According to r²SCAN+rVV10, Nb2Mn3Os (P6_3/mmc, hexagonal) has a net magnetic moment μ of 0.00 μB/atom.